Simulation summary

cubic In₂O₃, nitrogen–aluminum complex (N_{O}–Al_{In}), charge 0, spin 1/2, on the In site with 6 O at a mean 2.18 Å, about C1 symmetry, nucleus: Al with 5 O at 1.96 to 2.02 Å and 1 N at 2.01 Å, part of the defect, 2.01 Å from the atom with the most spin
functional: HSE06
remark: the isotropic part lacks core polarization
smallest-magnitude principal value of the ²⁷Al hyperfine tensor: -25.4 MHz
principal ²⁷Al hyperfine coupling of second-largest magnitude: -27.1 MHz
aluminum-27 A-tensor principal value with the largest magnitude: -27.4 MHz

the reaction SiCl2I* → SiCl2* + I* on Mo/Si-terminated tetragonal MoSi2(110)
functional: rev-vdW-DF2
remark: not checked against measurements
energy change of the surface reaction, each species adsorbed on its own: -0.01 eV

In-Ga-Zn oxide (amorphous, 1:3:6 metal atomic ratio), O atom (bonded to 2 In, 1 Ga and 1 Zn; 2.96 Å from the defect) at an O vacancy holding one H (charge +1; as H on metal; the missing O was bonded to 3 In and 1 Zn; nearest metals In at 2.2 Å, In at 2.5 Å, Zn at 2.5 Å, In at 2.5 Å and In at 3.0 Å)
functional: LAK on r2SCAN geometries
remark: such values missed their lab check; a learned potential made the glass
NQCC C_Q for ¹⁷O: 1.82 MHz

bare AlN(10-10), N atom (in H7NSi3; bonded to 3 Si) of reacted trisilylamine (split into H7NSi3 (on N) and 2 × H (on Al)), coverage 1.08 per nm²
functional: r2SCAN on r2SCAN+rVV10 geometries
remark: other products may be lower
Bader charge on N in the ground state: -2.31 e
net Bader charge of the core-ionized nitrogen atom, core-hole charge included: -1.73 e
Bader electrons gained by the adsorbate upon core-hole creation (overestimates the charge transfer): 0.22

Cu self-diffusion along the coincidence interface of Cu(111) with N-terminated TiN(111), matched at 4:3 surface cells, rotated by 30°, TiN strained by -2.4% and -2.4%
functional: PBEsol
remark: the same calculation in r2SCAN missed its lab check; an idealized interface; may depend on the cell's width
Cu SIA migration energy along [1̄01]: 0.51 eV
Cu SIA migration energy along [12̄1]: 0.51 eV

β-Si3N4(0001) with 6.0 NH2 and 6.0 NH per nm², band of the N-C stretch of CH2 bonded to C and N (mixed with the C-C stretch of CH3 bonded to C; rock of CH3 bonded to C; the lower in wavenumber of 2 such; one mode per cell) at the reacting site before the step N-Hf(NH2)(NEtMe)2* + NH3 → N-Hf(NH2)2(NEtMe)* + HNEtMe (earlier: Hf(NEtMe)4 binds at N-H and loses NEtMe as HNEtMe, then NH3 replaces the grafted group's NEtMe with NH2, releasing HNEtMe), 1.5 nm² cell
functional: r2SCAN+rVV10
remark: such values missed their lab check in r2SCAN+rVV10
harmonic frequency: 899 1/cm
harmonic frequency of the deuterated isotopologue (D replacing H): 730 1/cm

gaseous W(CH3O)Br4
functional: ωB97M-V//ωB97X-D3(BJ)
ground-state multiplicity: 2

gaseous MgCp(CF3), name: (cyclopentadienyl)(trifluoromethyl)magnesium
functional: binary-encounter-Bethe (BEB) theory on Hartree-Fock orbitals with an ωB97M-V threshold
remark: this method missed its lab check
maximum total ionisation cross section by electron impact: 16.4 Å²

baddeleyite (ZrO₂), substitutional iron on the zirconium site (Fe_{Zr}), overall spin moment 5 μB when the defect charge is +1, 4 μB when it is 0
functional: HISS
remark: the spin is unsure; this method missed its lab check
(+/0) donor level above the valence band: 1.33 eV
(+/0) donor level below the conduction band: 4.81 eV

substitutional W on the Co sublattice at the Σ3 (112)[11̄0] symmetric tilt boundary in fluorite CoSi₂, number of solute atoms per unit GB area = 0.96 nm⁻²
functional: LAK + Landauer transport
remark: the same calculation in r2SCAN missed its lab check on pure metals' clean boundaries; may not be converged
RA_doped − RA_clean: 0.41 fΩ m²
RA: 2.21 fΩ m²
average reflection probability R: 64.1 %
Landauer–Büttiker conductance per unit area: 0.2898 ×10¹⁵ S/m²

ZrSiO₄ (space group I4₁/amd), interstitial potassium (Kᵢ), at the global minimum of its migration energy profile
functional: PBEsol
remark: not checked against measurements
trace of the relaxation volume tensor for q = +1, E_F at the VBM: 14.8 Å³
relaxation volume for q = +1, E_F at the CBM: 19.0 Å³

O loss from adsorbed HCOOH to give CHOH* and O* on Ir(111) after preadsorption of 1.9 C5H5 per nm², slab area 1.61 × 10⁻¹⁴ cm² per cell
functional: harmonic transition-state theory on rev-vdW-DF2
remark: this method missed its lab check on clean surfaces' barriers; the layer has a lower arrangement that the search missed; any barrier to entering the layer is left out
log10 of the reactive sticking coefficient at 300 °C, neglecting site blocking by the layer: -6.2